{"compound": "Ge dangling bond (backed by two Ge and one Si) with added OH near the interface of SiO2 on relaxed Si0.25Ge0.75(001)", "system": "z = 0.5 Å into Si0.25Ge0.75, with z = 0 at interface 2", "method": "HSE06 hybrid DFT", "remark": "one site in one model; the passivant doesn't stay bonded at the defect; the defect moves or rebonds away from this site; its rebonding leaves an atom further out short of a bond; its depth differs with its charge; this method missed its lab check", "one third of the trace of the 73Ge hyperfine tensor A, atom with the most spin, charge state -1 [MHz]": -252.6}